DFT results

r²SCAN predicts that an O atom (bonded to 1 In, 1 Ga and 1 Zn; 3.10 Å from the defect) at interstitial H (charge +1; as a hydroxyl; nearest metals Zn at 2.5 Å, Zn at 2.5 Å, In at 2.8 Å, Zn at 3.4 Å and In at 3.5 Å) in amorphous InGaZnO4 of low density (5.53 g/cm³) (remark: such values missed their lab check; a learned potential made the glass) has an electric quadrupole coupling constant C_Q of the O-17 nucleus of 4.61 MHz and an electric field gradient asymmetry parameter of 0.59.